Calculated properties

Compound & Symmetry & Method & Result \\
\hline
orthorhombic NdCo2Al & Pmma & r2SCAN & decomposition energy (negative if stable) 58 meV atom⁻¹; density of states at the Fermi level 0.62 per eV per atom \\
LaAlBr6 & P-1 & r2SCAN & decomposition energy (negative if stable) 15 meV atom⁻¹ \\